formula  symmetry  case  theory  remark  calculated band gap [eV]  experiment
K4SSe  P4/mmm  -  MS2  -  2.65  -
orthorhombic FeMn$_{3}$PtNi$_{4}$  Imm2  -  DFT (PBEsol)  not the ground state  0.00  -
monoclinic Fe$_{4}$Ga$_{4}$SiGe  C2/m  -  r2SCAN meta-GGA  not the ground state  0.00  -
rhombohedral Ta$_{2}$InC  R3m  on the lattice of Hf2InC  HSE06 hybrid DFT  -  0.00  -
LaSeCl  Pmmn  -  B3PW91  -  3.69  -
hexagonal Hf$_{6}$PtAl$_{2}$  P$\bar{6}$2m  -3% biaxial strain in the (11-20) plane  r2SCAN meta-GGA  -  0.00  -
hexagonal Sc$_{2}$Pb  P6$_{3}$/mmc  on the lattice of Sc2Sn  HSE12+SOC  -  0.00  -
monoclinic Ag$_{2}$HgSiS$_{3}$Se  Cm  -  B1WC  -  1.32  -
cubic BaLaPt$_{4}$  F$\bar{4}$3m  -  WC  -  0.00  -
B7N4As3  I-4m2  -  GW (G0W0 from r2SCAN)  -  0.97  -
monoclinic RbKCaSnO$_{4}$  P2/m  +3% biaxial strain in the (001) plane, other dimensions held  HSE06 hybrid DFT  -  3.44  -
InSnSb  P63mc  +2.4% uniaxial strain along [0001], other dimensions held  HSE06 hybrid DFT  -  0.00  -
Ba2MnZn2P2O2  I4/mmm  -  HSE06 hybrid DFT  -  0.00  -
θ-Al$_{2}$O$_{3}$  -  -  BLYP  -  4.99  band gap = 7.4 eV (θ)
tetragonal LiNa$_{2}$BN$_{2}$  I4/mmm  -  DD-r2SCANH  -  3.56  -
tetragonal Sc$_{3}$BC$_{3}$  P4/mmm  -  WC  -  0.00  -